Calculated properties

[r²SCAN+rVV10 with HSE06 band edges] α-germanium selenide in Pnma, No. 62, zinc in an interstitial position (remark: a lower state may be missing): (+2/0) thermodynamic transition level above the valence band edge = 0.67 eV, (+2/0) thermodynamic transition level below the conduction band edge = 0.69 eV
[ωB97M-V//PBE0-D3(BJ)] gaseous IrCl4 (remark: a ground state's spin is unsure): energy of the doublet relative to the quartet = 17.3 kJ/mol
[r²SCAN+rVV10] α-cristobalite SiO2(101) with 4.9 single silanols per nm², C atom (in C9H24N3Zr; bonded to 3 H and C; one of 3 alike) of the adsorbed product of the step O-H* + Zr(NEtMe)4 → O-Zr(NEtMe)3* + HNEtMe, coverage 0.61 per nm² (remark: the product may have lower forms): bonded C–H distance = 1.09 Å, C–C bond length = 1.52 Å, vertical distance above the highest heavy atom of the adsorbate-free surface = 3.3 Å
[r²SCAN-D4//ωB97X-D3(BJ)] gaseous CuCl(C2Me2), name: (2-butyne)chlorocopper (remark: not checked against measurements; the double hybrid and the other functionals disagree): IE_v = 8.53 eV, first adiabatic ionization energy = 8.50 eV
[RPBE] single Ru adatom on the Co(0001) surface alloy with 25 at.% Ni in the outermost layer (remark: the added element's arrangement is assumed): adatom–Co bond length (shortest) at the lowest-barrier diffusion transition state = 2.30 Å, hTS of the easiest hop (zero at the clean surface's outermost atom) = 1.81 Å, Bader charge at the transition state for the most favourable hop = -0.08 e, adatom spin moment magnitude (Hirshfeld) at the lowest-barrier hopping saddle point = 2.20 μ_B
[PBEsol] Ge diffusing along the Σ7 (321) grain boundary with symmetric tilt about [-111] in face-centred cubic Al (remark: the same calculation in r2SCAN missed its lab check): segregation energy from the energetically most favorable site in bulk aluminum (negative if exothermic) = -0.27 eV
[r²SCAN] amorphous In-Zn oxide (In:Zn = 1:1), O atom (bonded to 4 In; 2.92 Å from the defect) at interstitial H (charge -1; as H on metal; nearest metals Zn at 1.7 Å, In at 1.8 Å, Zn at 2.5 Å, In at 2.8 Å and Zn at 3.3 Å) (remark: not checked against measurements; a learned potential made the glass; usually not the lowest form at this charge; without the cell's charged background, about 0.2 eV higher per unit of positive charge; with the core hole its sign may differ): initial-state O 1s core-level binding energy shift relative to the O average in the defect-free film = -0.32 eV, initial-state O 1s core-level shift (CLS) from the same atom's binding energy in the pristine structure = -0.07 eV
[transition-state theory on r²SCAN+rVV10 (no better than guessing on published processes)] clean TiN(100) versus amorphous SiO2 with a surface OH density of 4.1 per nm², initial uptake of tricarbonyl(trimethylenemethane)ruthenium after the inhibitor pyrrole (100 Pa; a layer with a one-molecule gap in each cell wherever it stays), precursor at 10 Pa (remark: this method missed its lab check on sticking probabilities; first steps on ideal surfaces, not a film's selectivity; one patch of a glass that a learned potential made; the limits are for a further step that takes 1 s or no time; the reference surface relaxed to a lower form; the slab has a lower form; this approach missed its lab check on selectivity; uptake on SiO2 is rough; uptake on TiN(100) is rough): lower limit of log10 of the uptake rate on TiN(100) over that on SiO2 at 150 °C = -3.3, lower limit of log10 of the uptake rate on TiN(100) over that on SiO2 at 250 °C = -2.5, lower limit of log10 of the uptake rate on TiN(100) over that on SiO2 at 350 °C = -1.9, upper bound on log10(r_TiN(100)/r_SiO2) at 150 °C = 7.6, upper bound on log10(r_TiN(100)/r_SiO2) at 250 °C = 3.6, upper bound on log10(r_TiN(100)/r_SiO2) at 350 °C = 5.3
[PBEsol] Mo self-diffusion along the Σ5 (001) twist grain boundary in bcc Mo (remark: the same calculation in r2SCAN missed its lab check): Q = E_f + Em along [310] (E_f = 0 if no defect must form) = 1.94 eV, Q = E_f + Em along [-130] (E_f = 0 if no defect must form) = 1.94 eV, activation energy difference relative to bulk diffusion, along the easiest direction = -2.28 eV
[HSE06] Ga2O3 (amorphous), O vacancy holding one H (charge 0; as H on metal; the missing O was bonded to 3 Ga; nearest metals Ga at 1.7 Å, Ga at 1.8 Å, Ga at 2.1 Å, Ga at 3.4 Å and Ga at 3.4 Å) (remark: not checked against measurements; a learned potential made the glass): relative energy referenced to the average of the two adjacent charge states (if positive, not stable at any Fermi level) = 1.05 eV
[rev-vdW-DF2//r²SCAN+rVV10] 2×1-reconstructed Si0.5Ge0.5(100) surface, one H per dimer atom, after 3.3 H per square nanometre are replaced by I, removal of one surface atom as SiI4(g), 1.23 nm² cell (remark: not checked against measurements; an upper bound; one random arrangement of the alloy): lowest removal energy found among the sites, with any ligands supplied by the surface = 5.46 eV
[HSE06 on r²SCAN geometries] amorphous oxide with a metal composition of In:Ga:Zn = 5:1:3, Zn atom (neighbours O at 1.87, 2.02 and 2.31 Å; H at 1.60 Å; nearest metal Zn at 2.88 Å; 1.6 Å from the defect) at an O vacancy holding one H (charge +1; as H on metal; the missing O was bonded to 3 In and 1 Zn; nearest metals Zn at 1.8 Å, In at 2.2 Å, In at 2.3 Å, In at 2.5 Å and In at 3.6 Å) (remark: such values missed their lab check; a learned potential made the glass): ⁶⁷Zn quadrupole coupling C_Q (eQV_zz/h) = 39.0 MHz, η (EFG) = 0.73
[r²SCAN] wurtzite gallium nitride in P63mc, No. 186, complex formed by indium at the gallium position and a nitrogen-site vacancy, net spin 1 μB at charge +2 and 0 μB at charge +1 (remark: one charge would lose its carrier to a band; this method missed its lab check): (+2/+1) thermodynamic transition level above the valence band edge = -0.42 eV, (+2/+1) thermodynamic transition level below the conduction band edge = 2.79 eV
[r²SCAN] (Li, Hf)-codoped w-GaN with Li on 12.5% and Hf on 25% of cation sites, stress-free, one quasi-random Ga30Hf12Li6N48 cell, single domain (remark: the same calculation in r2SCAN+rVV10 missed its lab check): 33 component of the piezoelectric strain tensor d = 25.7 pm/V, 31 component of the piezoelectric strain tensor d = -8.5 pm/V, 15 component of the piezoelectric strain tensor d = -2.3 pm/V, d33,f with in-plane substrate clamping, along c = 14.88 pm/V
[ωB97M-V//ωB97X-D3(BJ)] gas-phase ion-pair formation e⁻ + Ti(iPr)(OMe)3 → Ti(iPr)(OMe)2⁺ (rearranged) + OCH3⁻ + e⁻ (remark: not checked against measurements): 0 K thermochemical threshold energy = 8.94 eV
[ωB97M-V//ωB97X-D3(BJ)] dissociation of rearranged TaH2Cl3⁺ into TaHCl3⁺ and H in the gas phase (remark: not checked against measurements): energy of dissociation at 0 K = 1.48 eV
[PBEsol] planar-constrained hexagonal h-AlN with 12.5% of the cations replaced by Mg and 12.5% by Si, stress-free, one quasi-random Al36Mg6Si6N48 cell (remark: not checked against measurements): unit-cell dimension a = 3.314 Å, c-axis lattice constant = 4.143 Å
[HSE06 on r²SCAN geometries] amorphous InGaZnO4 of low density (5.53 g/cm³), Ga atom (bonded to 4 O and 1 H; to 4 O without the defect; 1.96 Å from the defect) at interstitial H (charge -1; as H on metal; nearest metals Zn at 1.6 Å, Ga at 2.0 Å, Zn at 3.0 Å, Zn at 3.1 Å and In at 3.2 Å) (remark: such values missed their lab check; a learned potential made the glass; usually not the lowest form at this charge): gallium-71 quadrupolar coupling C_Q = -24.2 MHz
[rev-vdW-DF2] Ni_Sc in Al3Sc(111) (Al/Sc-terminated, site depth 0.2 Å): Ni height above the topmost atoms of the clean surface = -0.67 Å, displacement Δr of Ni from its nominal lattice site = 0.71 Å, nearest-neighbor Ni–Al distance = 2.40 Å, net Bader charge of Ni = -1.73 e, maximum displacement of the host atoms = 0.18 Å
[ωB97M-V//ωB97X-D3(BJ)] reaction Zr(OH)3(g) + e⁻ → Zr(OH)2⁺(g) + OH⁻(g) + e⁻ (remark: not checked against measurements): 0 K thermochemical threshold energy = 10.09 eV
[r²SCAN+rVV10] Ru monomer on a monolayer of W strained pseudomorphically to Ta(110) (remark: this method missed its lab check on metal adatoms; the added element's arrangement is assumed): energy change on adsorbing an isolated atom on the surface (negative if bound) = -6.450 eV
[HSE06] 4H-SiC in P63mc, Mg on Si's site next to a vacancy of C, on the hexagonal site of Si and the quasi-cubic site of C, net spin 1 μB at charge +1 and 0 μB at charge 0: configuration coordinate displacement ΔQ for the +1/0 transition = 0.88 amu^½ Å, maximum atomic displacement between charge states +1 and 0 = 0.09 Å
[LAK on r²SCAN geometries] amorphous In-Ga-Zn oxide (In:Ga:Zn = 3:1:2), O atom (bonded to 1 In, 1 Ga and 1 Zn; 2.98 Å from the defect) at an O vacancy (charge 0; the missing O was bonded to 2 In and 1 Ga; nearest metals Ga at 1.5 Å, In at 1.8 Å, In at 2.5 Å, Ga at 3.4 Å and Zn at 3.5 Å) (remark: such values missed their lab check; a learned potential made the glass): C_Q(¹⁷O) = 4.79 MHz
[HSE06 on r²SCAN geometries] amorphous In-Ga-Zn oxide (In:Ga:Zn = 1:3:2), O atom (bonded to 1 In and 2 Ga at 1.84 to 2.24 Å), defect-free, quenched sample 5 (remark: such values missed their lab check; a learned potential made the glass): C_Q(¹⁷O) = 4.75 MHz